DFT results

When Ti6ZnGa (Pm-3) is calculated with rVV10, the computed band gap Eg is 0.00 eV.
When B2Al4P5As (P3m1) (+1.5% biaxial strain in the (0001) plane) is calculated with HSE, the computed band gap Eg is 1.37 eV.
When NaSrInF6 (P312, trigonal) (at p = 10 GPa) is calculated with r²SCAN, the computed band gap Eg is 6.62 eV.
When Ge3C (R3m, rhombohedral) (-2.25% [11-20] uniaxial strain) is calculated with SCAN, the computed band gap Eg is 0.00 eV.
We ran HSEsol on AgRhSe2 (R-3m, rhombohedral) and found that its computed band gap Eg is 0.35 eV.
We ran r²SCAN on CsAgHfF6 (P312, trigonal) and found that its computed band gap Eg is 3.90 eV.
We ran revM11 on SnSi5 (P2/m) (remark: doubtful) and found that its computed band gap Eg is 4.34 eV.
We ran HSE on VPdNi2Ge2 (P4mm, tetragonal) (at p = 15 GPa) and found that its computed band gap Eg is 0.00 eV.
When D019 Fe3Ga (under biaxial strain of +0.8% in the (10-10) plane) is calculated with MS-B86bl, the computed band gap Eg is 0.00 eV.
We ran HSE on BaCuGe3 (Fmm2) and found that its computed band gap Eg is 0.00 eV.
We ran r²SCAN+SOC on YRhPtPd (Pmmm, orthorhombic) and found that its computed band gap Eg is 0.00 eV.
We ran DD-r²SCANH on SrMg2Se3 (Immm) and found that its computed band gap Eg is 3.44 eV.
In the lab, unstrained CdS (sphalerite, F-43m) shows a band gap of 2.42 eV (298 K). When zinc-blende CdS (F-43m, cubic) (-1% [001] uniaxial strain) is calculated with MGGAC, the computed band gap Eg is 2.09 eV.
When W2AgCuAl8 (P312, trigonal) is calculated with HSE, the computed band gap Eg is 0.00 eV.
We ran r²SCAN+rVV10 on LiCu6Ge (P-6m2) (on the lattice of PdCu6Ge) and found that its computed band gap Eg is 0.00 eV.
When RbLi2BN2 (I4/mmm, tetragonal) (keeping the KLi2BN2 lattice) is calculated with HSEsol, the computed band gap Eg is 4.63 eV.